DFT results

Task: estimate the r2SCAN+rVV10 result for KBiP2Se6 (P21).
Answer: calculated band gap 2.04 eV